Computed values

Q: What does DD-r²SCAN give for Se on O's site in wurtzite ZnO in P63mc (in its lowest form at each charge) (remark: not checked against measurements)?
A: The lowest eigenvalue of the elastic dipole tensor in charge state 0 (positive for lattice expansion) is 15.2 eV, the middle principal value of the elastic dipole tensor Pij at q = 0 (positive = expands the crystal) is 15.2 eV and the largest eigenvalue of the defect force-dipole tensor at charge 0 (positive when the defect expands the lattice) is 15.5 eV.

Task: estimate the PBEsol at r²SCAN's lattice result for the H_{i}–O_{i} complex in cubic yttrium oxide in Ia-3, No. 206 (charge -1, C1 symmetry, local vibrational mode: the highest of 5, mainly a stretch of O-H) (remark: rough, as the stretch pulls hard on its neighbours).
Answer: ω_harm 2331 cm⁻¹

Q: What does harmonic transition-state theory on optB88-vdW//rev-vdW-DF2 give for the reaction Ru(C2H5)Cl(CO)3* + H* → RuCl(CO)3* + C2H6* on Al/Ru-terminated RuAl(110) (remark: the same calculation in rev-vdW-DF2 missed its lab check on barriers; a ligand is bound by another atom than usual)?
A: The log10 of the forward rate constant in site⁻¹ s⁻¹ at 200 °C and unit coverages is -5.9, the log10 of the forward rate constant in site⁻¹ s⁻¹ at 300 °C and unit coverages is -2.2 and the log10 of the forward rate constant in site⁻¹ s⁻¹ at 400 °C and unit coverages is 0.4.

Task: estimate the HSE06 result for the Cu_{Hf} defect in HfSiO4 (hafnium silicate) in I41/amd, No. 141 (charge 0, spin 3/2, about Cs symmetry, nucleus: O with 1 Si at 1.62 Å, 1 Cu at 2.18 Å and 1 Hf at 2.21 Å, 2.18 Å from the atom with the most spin, mean of 2 alike) (remark: a lower, rearranged state exists; the ground state is unsure).
Answer: l = 1 component of the spin population in the atom's PAW sphere 0.063 electrons